{"compound": "bilayer of PtSSe (S-Pt-Se from the bottom) on H-MoTe2 in AbA CaB stacking", "system": "sites lettered from the bottom, anions in capitals, strained to a common lattice", "method": "optB86b-vdW", "remark": "not checked against measurements; sensitive to the choice of valence shells", "energy relative to AbA BcA stacking [meV per unit cell]": 22.82, "interlayer spacing between the facing atomic planes [Å]": 3.089}